With SevenNet-0 (machine-learned potential), we obtain for Co2ILiO6 [R3] (remark: doubtful: it relaxed to a cell whose proportions differ from the given one's by over 8%) an incompressibility of 77 GPa.